DFT results

formula	case	theory	remark	result
NH2/NH-terminated β-Si3N4(0001) (6.0 NH2 nm⁻², 6.0 NH nm⁻²)	reaction N-MoCl4* + N2H4 → N-MoCl3(NHNH2)* + HCl (co-reactant's ligand exchange; following N-H* + MoCl5 → N-MoCl4* + HCl; the grafted Mo is bonded to one N of the surface; one surface proton has also moved), 1.50 nm² cell	transition-state theory on rev-vdW-DF2//r²SCAN+rVV10	r2SCAN+rVV10 missed its lab check on barriers; a lower path may exist; the products lie above the transition state; the saddle may be that of another motion	log₁₀ of the first-order rate constant for reaction from the adsorbed state, in s⁻¹, at 300 °C 4.8; log₁₀ of the first-order rate constant for reaction from the adsorbed state, in s⁻¹, at 400 °C 6.1
α-cristobalite SiO2(101) with 4.9 Q3 silanols (single Si-OH) per nm²	reaction O-MoCl4* + HCOOH → O-MoCl3(O2CH)* + HCl (co-reactant's ligand exchange; following O-H* + MoCl5 → O-MoCl4* + HCl; the grafted Mo is bonded to one O of the surface), 1.63 nm² cell	transition-state theory on HSE06-D3(BJ)//r²SCAN+rVV10	r2SCAN+rVV10 missed its lab check on barriers; a lower path may exist	log₁₀ of the first-order rate constant for reaction from the adsorbed state, in s⁻¹, at 300 °C 6.1; log₁₀ of the first-order rate constant for reaction from the adsorbed state, in s⁻¹, at 400 °C 7.2
H-terminated Si(001)-(2×1) except at the reaction site	reaction Ge2H6(g) → GeH3* + GeH3* (dissociative adsorption) at neighbouring atoms of two dimers in one row (bare Si and bare Si), 2.36 nm² cell	transition-state theory on r²SCAN+rVV10	this method missed its lab check on barriers; a lower path may exist	log₁₀ of the first-order rate constant for reaction from the adsorbed state, in s⁻¹, at 800 °C 9.5; log₁₀ of the first-order rate constant for reaction from the adsorbed state, in s⁻¹, at 1000 °C 9.8
Si(001)-(2×1):H with one P atom immediately below the reaction site, which is itself not part of the H coverage	reaction Ge2H6(g) → GeH3* + GeH3* (dissociative adsorption) at the two atoms of one dimer (bare Si and bare Si), 2.36 nm² cell	transition-state theory on r²SCAN+rVV10	this method missed its lab check on barriers; a lower path may exist	log₁₀ of the first-order rate constant for reaction from the adsorbed state, in s⁻¹, at 800 °C 10.0; log₁₀ of the first-order rate constant for reaction from the adsorbed state, in s⁻¹, at 1000 °C 10.4
clean Si(001) 2×1	reaction SiH3Cl(g) → SiH2Cl* + H* (dissociative adsorption; SiH2Cl goes to the Ge atom and H to the Si atom) at neighbouring atoms of two dimers in one row (bare Si and bare Ge), 2.36 nm² cell	transition-state theory on rev-vdW-DF2//r²SCAN+rVV10	r2SCAN+rVV10 missed its lab check on barriers; a state with two lone dangling bonds may have a lower, spin-polarized form	log₁₀ of the first-order rate constant for reaction from the adsorbed state, in s⁻¹, at 800 °C 9.5; log₁₀ of the first-order rate constant for reaction from the adsorbed state, in s⁻¹, at 1000 °C 9.8
otherwise clean GaAs(111)A-2×2	reaction CH3* + H* → CH4(g) (recombinative desorption) at two bonded surface atoms (Ga-CH3 and As-H), 1.66 nm² cell	transition-state theory on ωB97M-V//r²SCAN+rVV10	r2SCAN+rVV10 missed its lab check on barriers; a higher saddle may lie on the way	lg(k/s⁻¹) at 400 °C 0.3; lg(k/s⁻¹) at 550 °C 2.6; lg(k/s⁻¹) at 700 °C 4.3
bare wz-ZnO(10-10) surface	reaction WF6 → WF5* + F* (dissociative adsorption), 1.34 nm² cell	transition-state theory on rev-vdW-DF2//r²SCAN+rVV10	r2SCAN+rVV10 missed its lab check on barriers	log₁₀ of the first-order rate constant for reaction from the adsorbed state, in s⁻¹, at 100 °C 9.9; log₁₀ of the first-order rate constant for reaction from the adsorbed state, in s⁻¹, at 200 °C 10.6; log₁₀ of the first-order rate constant for reaction from the adsorbed state, in s⁻¹, at 300 °C 11.0; log₁₀ of the first-order rate constant for reaction from the adsorbed state, in s⁻¹, at 400 °C 11.3
chlorinated m-HfO2(-111) with Cl coverages of 2.3 nm⁻² terminal and 6.9 nm⁻² bridging	etch step *HfCl3 + *O + HF(g) + HF(g) → *HfCl3-F + *O-H + HF(g) (HF splitting its H-F bond over HfCl3 and O, with a second HF as the proton's relay), 1.31 nm² cell	transition-state theory on rev-vdW-DF2//r²SCAN+rVV10	not checked against measurements; includes the strain of a crowded layer	log10 of the first-order rate constant in s⁻¹ for reaction of the adsorbed reactant at 25 °C -5.5; log10 of the first-order rate constant in s⁻¹ for reaction of the adsorbed reactant at 250 °C 1.3; log10 of the first-order rate constant in s⁻¹ for reaction of the adsorbed reactant at 600 °C 4.9
clean Ge(001) 2×1	reaction AsH2C(CH3)3(g) → AsHC(CH3)3* + H* (dissociative adsorption) at the two atoms of one dimer (bare Ge and bare Ge), 2.56 nm² cell	transition-state theory on RPBE//r²SCAN+rVV10	r2SCAN+rVV10 missed its lab check on barriers	log₁₀ of the first-order rate constant for reaction from the adsorbed state, in s⁻¹, at 300 °C 7.3; log₁₀ of the first-order rate constant for reaction from the adsorbed state, in s⁻¹, at 400 °C 8.1; log₁₀ of the first-order rate constant for reaction from the adsorbed state, in s⁻¹, at 500 °C 8.7
vicinal 4H-SiC(0001) surface with bilayer steps and H termination	reaction H* + H* → H2(g) (recombinative desorption) at an atom of a step's edge and a top atom bonded to it (C-H and Si-H), 2.62 nm² cell	transition-state theory on rev-vdW-DF2//r²SCAN+rVV10	r2SCAN+rVV10 missed its lab check on barriers	lg(k/s⁻¹) at 1100 °C 1.7; lg(k/s⁻¹) at 1350 °C 3.6; lg(k/s⁻¹) at 1600 °C 4.9
otherwise clean Si0.75Ge0.25(001)-2×1, strained to the lattice of Si (−1.0%)	reaction H* + H* → H2(g) (recombinative desorption) at the two atoms of one dimer (Si-H and Si-H), 2.36 nm² cell	transition-state theory on r²SCAN+rVV10	this method missed its lab check on barriers; one random arrangement of the alloy	lg(k/s⁻¹) at 400 °C -4.4; lg(k/s⁻¹) at 600 °C -0.3; lg(k/s⁻¹) at 800 °C 2.3; lg(k/s⁻¹) at 1000 °C 4.1
Re(0001) with its terrace covered by 1.0 F per nm²	etch step *ReF4 + *F → ReF5(g) (the Re is an adatom, and takes F from the terrace), 1.05 nm² cell	transition-state theory on rev-vdW-DF2//r²SCAN+rVV10	not checked against measurements; a higher saddle may lie on the way; the products lie above the transition state	log10[k(25 °C)/s⁻¹] for crossing the barrier 0.6; log10[k(250 °C)/s⁻¹] for crossing the barrier 5.7; log10[k(600 °C)/s⁻¹] for crossing the barrier 8.4